DFT results

| formula | system | method | remark | result |
|---|---|---|---|---|
| amorphous GaZnO_x (Ga/Zn = 1/1) | O atom (neighbours Ga at 1.83 Å (which has 4 O), Ga at 1.86 Å (4 O), Zn at 2.03 Å (4 O)), quenched sample no. 6, free of defects, convolved with a 1 eV broadening function, energies calibrated on the observed peak of ZnO | LAK with a full core hole on r²SCAN geometries | such values missed their lab check; a learned potential made the glass | O K-edge onset energy (σ = 0.25 Mb) 532.25 eV; centre of gravity of the oxygen K-edge X-ray absorption spectrum over 528–548 eV 538.82 eV; O K-edge XANES peak energy (peak 1 of 5) 533.8 eV; energy position of oxygen K-edge XANES peak 2 of 5 536.0 eV; O K-edge XANES peak position (peak 3 of 5) 539.0 eV; energy position of peak 4 of 5 in the O K-edge X-ray absorption near-edge structure 541.3 eV |
| a-InGaZnO$_{4}$ (low density, 4.75 g/cc) | O atom (of a hydroxyl; neighbours Zn at 2.01 Å (which has 4 O), Ga at 2.15 Å (5 O), In at 2.30 Å (5 O); H at 0.993 Å; 0.99 Å from the defect) at interstitial H (charge +1; as a hydroxyl; nearest metals Zn at 2.5 Å, Ga at 2.6 Å, Zn at 2.6 Å, In at 2.6 Å and In at 2.8 Å), spectrum broadened by 1 eV, photon energies calibrated using the experimental ZnO peak | r²SCAN with a full core hole | such values missed their lab check; a learned potential made the glass | O K-edge onset energy (σ = 0.25 Mb) 533.73 eV; centre of gravity of the oxygen K-edge X-ray absorption spectrum over 528–548 eV 539.29 eV; O K-edge XANES peak energy (peak 1 of 2) 535.1 eV; energy position of oxygen K-edge XANES peak 2 of 2 537.9 eV |
| amorphous In-Ga-Zn oxide (In:Ga:Zn = 5:1:6) | O atom (neighbours Ga at 1.86 Å (which has 3 O), Zn at 1.96 Å (4 O), Zn at 2.02 Å (5 O), Zn at 2.03 Å (5 O); 2.9 Å from the defect) at an O vacancy (charge 0; the missing O was bonded to 1 In, 1 Ga and 2 Zn; nearest metals Ga at 1.4 Å, Zn at 1.6 Å, Zn at 1.7 Å, In at 2.7 Å and Zn at 3.3 Å), 1 eV broadening, energy scale calibrated to ZnO's measured peak | r²SCAN with a full core hole | such values missed their lab check; a learned potential made the glass | O K-edge onset energy (σ = 0.25 Mb) 532.33 eV; centre of gravity of the oxygen K-edge X-ray absorption spectrum over 528–548 eV 538.64 eV; position of the only O K-edge absorption peak 536.3 eV |
| amorphous In-Ga-Zn-O (In:Ga:Zn = 1:1:2) | O atom (neighbours Zn at 1.95 Å (which has 4 O), Zn at 2.00 Å (4 O), Zn at 2.04 Å (4 O), Zn at 2.07 Å (4 O)), quenched sample no. 6, free of defects, convolved with a 1 eV broadening function, energies calibrated on the observed peak of ZnO | r²SCAN with half a core hole | such values missed their lab check; a learned potential made the glass | O K-edge onset energy (σ = 0.25 Mb) 531.74 eV; centre of gravity of the oxygen K-edge X-ray absorption spectrum over 528–548 eV 538.45 eV; O K-edge XANES peak energy (peak 1 of 2) 534.9 eV; energy position of oxygen K-edge XANES peak 2 of 2 537.2 eV |
| amorphous GaZnO_x (Ga/Zn = 2/1) | O atom (neighbours Ga at 1.85 Å (which has 4 O), Ga at 1.87 Å (3 O), Zn at 2.17 Å (6 O); 2.92 Å from the defect) at an O vacancy (charge 0; the missing O was bonded to 2 Ga and 1 Zn; nearest metals Ga at 1.5 Å, Ga at 1.7 Å, Zn at 2.2 Å, Ga at 3.2 Å and Ga at 3.3 Å), spectrum broadened by 1 eV, photon energies calibrated using the experimental ZnO peak | r²SCAN with half a core hole | such values missed their lab check; a learned potential made the glass | O K-edge onset energy (σ = 0.25 Mb) 531.47 eV; centre of gravity of the oxygen K-edge X-ray absorption spectrum over 528–548 eV 539.10 eV; O K-edge XANES peak energy (peak 1 of 4) 532.6 eV; energy position of oxygen K-edge XANES peak 2 of 4 536.0 eV; O K-edge XANES peak position (peak 3 of 4) 538.2 eV; energy position of peak 4 of 4 in the O K-edge X-ray absorption near-edge structure 541.7 eV |
| amorphous InZnO_x (In/Zn = 1/3) | O atom (of a hydroxyl; neighbours Zn at 2.04 Å (which has 4 O), Zn at 2.05 Å (4 O), In at 2.21 Å (6 O); H at 1.005 Å; 1.01 Å from the defect) at interstitial H (charge +1; as a hydroxyl; nearest metals Zn at 2.3 Å, Zn at 2.4 Å, In at 2.7 Å, Zn at 2.9 Å and Zn at 3.2 Å), spectrum broadened by 1 eV, photon energies calibrated using the experimental ZnO peak | r²SCAN with half a core hole | such values missed their lab check; a learned potential made the glass; includes a lasting rearrangement of the glass | O K-edge onset energy (σ = 0.25 Mb) 533.36 eV; centre of gravity of the oxygen K-edge X-ray absorption spectrum over 528–548 eV 540.32 eV; O K-edge XANES peak energy (peak 1 of 3) 538.1 eV; energy position of oxygen K-edge XANES peak 2 of 3 541.0 eV; O K-edge XANES peak position (peak 3 of 3) 546.9 eV |
| amorphous InZnO_x (In/Zn = 1/1) | O atom (neighbours Zn at 1.90 Å (which has 4 O), Zn at 1.91 Å (4 O), Zn at 1.94 Å (4 O), Zn at 2.36 Å (5 O)), quenched sample no. 5, free of defects, convolved with a 1 eV broadening function, energies calibrated on the observed peak of ZnO | LAK with a full core hole on r²SCAN geometries | such values missed their lab check; a learned potential made the glass | O K-edge onset energy (σ = 0.25 Mb) 531.88 eV; centre of gravity of the oxygen K-edge X-ray absorption spectrum over 528–548 eV 538.65 eV; O K-edge XANES peak energy (peak 1 of 4) 534.6 eV; energy position of oxygen K-edge XANES peak 2 of 4 538.3 eV; O K-edge XANES peak position (peak 3 of 4) 541.3 eV; energy position of peak 4 of 4 in the O K-edge X-ray absorption near-edge structure 544.7 eV |
| amorphous In-Ga-Zn oxide (In:Ga:Zn = 10:1:1) | O atom (neighbours Ga at 1.85 Å (which has 4 O), In at 2.15 Å (6 O), In at 2.17 Å (5 O), In at 2.31 Å (6 O)), defect-free, quenched sample 5, 1 eV broadening, energy scale calibrated to ZnO's measured peak | LAK with a full core hole on r²SCAN geometries | such values missed their lab check; a learned potential made the glass | O K-edge onset energy (σ = 0.25 Mb) 532.01 eV; centre of gravity of the oxygen K-edge X-ray absorption spectrum over 528–548 eV 538.73 eV; O K-edge XANES peak energy (peak 1 of 2) 534.2 eV; energy position of oxygen K-edge XANES peak 2 of 2 540.8 eV |
| amorphous In-Ga-Zn-O (In:Ga:Zn = 1:4:1) | O atom (neighbours Ga at 1.84 Å (which has 4 O), In at 2.03 Å (5 O), Zn at 2.07 Å (5 O)), quenched sample no. 1, free of defects, convolved with a 1 eV broadening function, energies calibrated on the observed peak of ZnO | r²SCAN with half a core hole | such values missed their lab check; a learned potential made the glass | O K-edge onset energy (σ = 0.25 Mb) 532.13 eV; centre of gravity of the oxygen K-edge X-ray absorption spectrum over 528–548 eV 539.08 eV; O K-edge XANES peak energy (peak 1 of 3) 533.9 eV; energy position of oxygen K-edge XANES peak 2 of 3 536.8 eV; O K-edge XANES peak position (peak 3 of 3) 539.8 eV |
| amorphous InZnO_x (In/Zn = 1/2) | O atom (neighbours Zn at 2.04 Å (which has 4 O), In at 2.11 Å (5 O), In at 2.19 Å (5 O), In at 2.33 Å (6 O)), quenched sample no. 2, free of defects, convolved with a 1 eV broadening function, energies calibrated on the observed peak of ZnO | r²SCAN with a full core hole | such values missed their lab check; a learned potential made the glass | O K-edge onset energy (σ = 0.25 Mb) 531.60 eV; centre of gravity of the oxygen K-edge X-ray absorption spectrum over 528–548 eV 538.15 eV; O K-edge XANES peak energy (peak 1 of 2) 533.3 eV; energy position of oxygen K-edge XANES peak 2 of 2 537.6 eV |
| amorphous In-Ga-Zn-O (In:Ga:Zn = 2:3:1) | O atom (neighbours Ga at 1.81 Å (which has 5 O), Ga at 1.83 Å (5 O), In at 2.09 Å (6 O)), quenched sample no. 6, free of defects, convolved with a 1 eV broadening function, energies calibrated on the observed peak of ZnO | LAK with a full core hole on r²SCAN geometries | such values missed their lab check; a learned potential made the glass | O K-edge onset energy (σ = 0.25 Mb) 532.33 eV; centre of gravity of the oxygen K-edge X-ray absorption spectrum over 528–548 eV 539.30 eV; O K-edge XANES peak energy (peak 1 of 4) 534.1 eV; energy position of oxygen K-edge XANES peak 2 of 4 536.9 eV; O K-edge XANES peak position (peak 3 of 4) 539.1 eV; energy position of peak 4 of 4 in the O K-edge X-ray absorption near-edge structure 541.7 eV |
| amorphous In-Ga-Zn-O (In:Ga:Zn = 2:1:3) | O atom (neighbours Zn at 2.01 Å (which has 4 O), In at 2.19 Å (6 O), In at 2.21 Å (6 O), In at 2.23 Å (6 O)), quenched sample no. 1, free of defects, convolved with a 1 eV broadening function, energies calibrated on the observed peak of ZnO | LAK with a full core hole on r²SCAN geometries | such values missed their lab check; a learned potential made the glass | O K-edge onset energy (σ = 0.25 Mb) 531.81 eV; centre of gravity of the oxygen K-edge X-ray absorption spectrum over 528–548 eV 538.08 eV; O K-edge XANES peak energy (peak 1 of 3) 533.2 eV; energy position of oxygen K-edge XANES peak 2 of 3 535.5 eV; O K-edge XANES peak position (peak 3 of 3) 538.8 eV |
| amorphous In-Ga-Zn-O (In:Ga:Zn = 1:2:1) | mean spectrum of 64 random O atoms, without defects, with a broadening of 1 eV, energy calibration based on the measured peak position of ZnO | r²SCAN with a full core hole | such values missed their lab check; a learned potential made the glass | O K-edge onset energy (σ = 0.25 Mb) 532.18 eV; centre of gravity of the oxygen K-edge X-ray absorption spectrum over 528–548 eV 538.62 eV; position of the only O K-edge absorption peak 534.4 eV |
| amorphous GaZnO_x (Ga/Zn = 1/5) | O atom (neighbours Zn at 1.95 Å (which has 4 O), Zn at 1.95 Å (4 O), Zn at 1.98 Å (4 O), Zn at 2.06 Å (5 O)), quenched sample no. 2, free of defects, convolved with a 1 eV broadening function, energies calibrated on the observed peak of ZnO | r²SCAN with a full core hole | such values missed their lab check; a learned potential made the glass | O K-edge onset energy (σ = 0.25 Mb) 532.03 eV; centre of gravity of the oxygen K-edge X-ray absorption spectrum over 528–548 eV 538.59 eV; O K-edge XANES peak energy (peak 1 of 3) 534.5 eV; energy position of oxygen K-edge XANES peak 2 of 3 537.3 eV; O K-edge XANES peak position (peak 3 of 3) 542.1 eV |
| amorphous GaZnO_x (Ga/Zn = 5/1) | O atom (neighbours Ga at 1.81 Å (which has 4 O), Ga at 1.83 Å (4 O), Zn at 2.27 Å (5 O)), quenched sample no. 7, free of defects, convolved with a 1 eV broadening function, energies calibrated on the observed peak of ZnO | r²SCAN with a full core hole | such values missed their lab check; a learned potential made the glass | O K-edge onset energy (σ = 0.25 Mb) 532.14 eV; centre of gravity of the oxygen K-edge X-ray absorption spectrum over 528–548 eV 538.30 eV; O K-edge XANES peak energy (peak 1 of 2) 535.0 eV; energy position of oxygen K-edge XANES peak 2 of 2 536.7 eV |
| amorphous In-Ga oxide (In:Ga = 3:1) | O atom (neighbours Ga at 1.86 Å (which has 4 O), In at 2.23 Å (5 O), In at 2.26 Å (6 O), In at 2.59 Å (6 O); 2.4 Å from the defect) at an O vacancy (charge +2; the missing O was bonded to 3 In and 1 Ga; nearest metals In at 1.9 Å, In at 2.2 Å, Ga at 2.4 Å, In at 2.6 Å and In at 3.3 Å), 1 eV broadening, energy scale calibrated to ZnO's measured peak | r²SCAN with a full core hole | such values missed their lab check; a learned potential made the glass | O K-edge onset energy (σ = 0.25 Mb) 531.81 eV; centre of gravity of the oxygen K-edge X-ray absorption spectrum over 528–548 eV 538.16 eV; O K-edge XANES peak energy (peak 1 of 3) 533.2 eV; energy position of oxygen K-edge XANES peak 2 of 3 539.1 eV; O K-edge XANES peak position (peak 3 of 3) 542.4 eV |